DFT results

We ran ωB97M-V//r²SCAN+rVV10 on the reaction O-H* + Ru(EtCp)(NC4H4) → O-Ru(EtCp)* + pyrrole (Ru(EtCp)(NC4H4) = (ethylcyclopentadienyl)(pyrrolyl)ruthenium) at a full inhibitor layer of bis(dimethylamino)dimethylsilane (bound by SiMe2(NMe2)2 + H* → SiC4H12N* + C2H7N; 0.7 per nm²) on amorphous SiO2 with a methylated surface, used as a model of SiOCH, having 2.8 Si-CH3 and 1.4 OH per square nanometer (1.45 nm² of surface per supercell) (remark: not checked against measurements; from a constrained structure, not a true saddle; one patch of a glass that a learned potential made; the slab may have a lower form; the true top may be higher) and found that its transition-state energy (relative to the separated reactants) is 0.46 eV, its activation barrier (from the adsorbed state) is 1.24 eV and its shift of the transition-state energy by the inhibitor (inhibited less uninhibited surface, each at its best site) is 0.19 eV. We ran transition-state theory on HSE06-D3(BJ)//r²SCAN+rVV10 on WF6 adsorbed on a full inhibitor layer of acetic acid (bound by AcOH + OH* → C2H3O2* + H2O; 5.4 per nm²), less one molecule per cell, on a-Al2O3 slab with 7.2 surface OH per nm² (1.11 nm² of surface per supercell) (remark: not checked against measurements; one patch of a glass that a learned potential made; the reference layer relaxed to a lower form; the slab has a lower form; with estimated vibrations) and found that its Arrhenius activation energy of molecular desorption (400 °C) is 0.44 eV, its log10 of the rate constant of molecular desorption in s⁻¹ (250 °C) is 11.2, its log10 of the rate constant of molecular desorption in s⁻¹ (400 °C) is 12.2 and its log10 of the rate constant of molecular desorption in s⁻¹ (550 °C) is 12.8. We ran optB88-vdW//rev-vdW-DF2 on NH3(ads) on CO-precovered Mo(110) with a CO areal density of 7.1 × 10^14 cm⁻² (slab area 1.12 × 10⁻¹⁴ cm² per cell) (remark: the same calculation in rev-vdW-DF2 missed its lab check on clean surfaces) and found that its adsorption energy (negative if bound) is -1.55 eV and its change in adsorption energy from the clean surface (positive if weaker) is -0.43 eV. When the gas-phase ion-pair formation e⁻ + CClBr2 → CClBr⁺ + Br⁻ + e⁻ is calculated with r²SCAN-D4//ωB97X-D3(BJ) (remark: not checked against measurements), the thermochemical threshold energy at 0 K is 7.86 eV. We ran RPBE//r²SCAN+rVV10 on the reaction SiMe3Cl → SiMe3* + Cl* (dissociative adsorption) on m-HfO2(-111) (clean) (slab model with a 1.31 nm² lateral cell) (remark: not checked against measurements) and found that its adsorption energy before reaction (negative if bound) is 0.21 eV and its reaction energy (from the separated reactants to the product) is -0.59 eV. When a two-atom system of uncharged Sb and Hg in free space (most stable electronic state found, E = 0 for the dissociated atoms) is calculated with scalar-relativistic Hartree-Fock (remark: not checked against measurements), the interaction energy (2.6 Å apart) is 0.838 eV, the interaction energy (2.8 Å apart) is 0.516 eV and the interaction energy (3 Å apart) is 0.354 eV. We ran PBEsol on In-doped wurtzite GaN with In on 16.7% of cation sites (zero stress, single Ga40In8N48 SQS, homogeneous polarization switching via the nonpolar h-BN-like phase) (remark: the same calculation in r2SCAN+rVV10 missed its lab check; real films switch at far lower fields) and found that its intrinsic coercive field from the path's steepest slope (forward) is 37.0 MV/cm and its intrinsic coercive field from the path's steepest slope (backward) is 37.0 MV/cm. We ran HSE06 on r²SCAN geometries on a Ga atom (bonded to 4 O; 3.17 Å from the defect) at interstitial H (charge -1; as H on metal; nearest metals Zn at 1.6 Å, In at 1.8 Å, Zn at 3.0 Å, Ga at 3.2 Å and In at 3.3 Å) in a-InGaZnO4 (cooling rate 270 K/ps) (remark: such values missed their lab check; a learned potential made the glass; usually not the lowest form at this charge; includes a lasting rearrangement of the glass) and found that its quadrupole coupling C_Q of ⁷¹Ga is -22.0 MHz.